DFT results

- silicon (111) functionalized with a 2:1 mixed monolayer of chlorine and NC: PBEsol (remark: counted from the hydrogen-terminated face) surface stress increment -0.142 N/m
- equimolar mixed monolayer of CH3, Cl and SiH3 on −2%-strained Si(111): LDA (remark: counted from the hydrogen-terminated face) surface stress increment -0.190 N/m
- NC adsorbed on the Si-terminated 3C-SiC(111) surface at a strain of −3%: LDA (remark: counted from the hydrogen-terminated face) surface stress increment -2.42 N/m
- Ge(111) terminated with 2/3 Cl and 1/3 H under +1% strain: PBEsol (remark: counted from the hydrogen-terminated face) surface stress increment -0.291 N/m
- Si(111) terminated with 2/3 H and 1/3 As: PBEsol (remark: counted from the hydrogen-terminated face) surface stress increment 1.19 N/m
- C-polar 3C-SiC(111) surface with a mixed 2:1 H/Cl termination: PBEsol (remark: counted from the hydrogen-terminated face) surface stress increment 0.0610 N/m
- ⅔ CH3 + ⅓ I on Si(111) at +1.5% strain: PBEsol (remark: counted from the hydrogen-terminated face) surface stress increment -0.386 N/m
- 1:1:1 Br/Cl/NH2-terminated Ge(111) surface (ε = +0.5%): PBEsol (remark: counted from the hydrogen-terminated face) surface stress increment -0.377 N/m
- NC adsorbed on the Si-terminated 3C-SiC(111) surface at a strain of −1%: PBEsol (remark: counted from the hydrogen-terminated face) surface stress increment -2.36 N/m
- C-polar 3C-SiC(111) surface with CN, NC and P coverages of 1/3 ML each at a strain of −2.5%: LDA (remark: counted from the hydrogen-terminated face) surface stress increment -4.72 N/m
- diamond (111) terminated with 2/3 F and 1/3 H under −1% strain: PBEsol (remark: counted from the hydrogen-terminated face) surface stress increment -1.16 N/m
- CH3/CCH-functionalized Ge(111) surface (coverages of ⅔ and ⅓, respectively) at a strain of +1.2%: LDA (remark: counted from the hydrogen-terminated face) surface stress increment 0.0904 N/m
- mixed F/Cl-terminated 3C-SiC(111) (Si face, F:Cl = 2:1, ε = +2%): PBEsol (remark: counted from the hydrogen-terminated face) surface stress increment -0.315 N/m
- Br on the Si face of 3C-SiC(111) at −1.03% strain: PBEsol (remark: counted from the hydrogen-terminated face) surface stress increment -10.3 N/m